Within r2SCAN, fluorite CdF₂ (at 4 GPa) is found to have a hole mass (harmonic mean over directions) of 2.747 m_e and a melting point of 1269 K. Experimentally, CdF2 (Fm-3m) at ambient pressure has a melting point of 1070 °C.

ZnSiO₃ [Imm2] (+1.2% uniaxial strain along [100]) was studied in PBEsol, where its hole mass (harmonic mean over directions) equals 0.975 m_e, its energy relative to the unstrained cell equals 1.457 meV/atom and its uniaxial stress, positive in tension equals 4.688 GPa.

A sheet of BiIn3Se3Te3 was studied in PBEsol (remark: doubtful: the gap is so narrow that the bands may be inverted), where its hole mass (harmonic mean over directions) equals 0.382 m_e.

MgZnSi₂O₆ [C2/c] was studied in r2SCAN (remark: doubtful), where its hole mass (harmonic mean over directions) equals 4.766 m_e.